Computed values

NaAg₂InCl₆ (space group R3) by DFT (PBEsol) → Hill-averaged shear modulus GH 7.80 GPa, VRH Young's modulus 21.75 GPa, elastic stiffness constant C11 49.20 GPa, elastic stiffness constant C12 33.66 GPa
SrRuFeGe2 (space group I-4m2), (100) surface, 4.1 Å film by hybrid DFT (HSE06) → density of states within about 0.2 eV of the Fermi energy 0.310 states/eV per atom, spin polarization near EF 29.86 %, largest local spin magnetic moment μ_spin 3.063 μB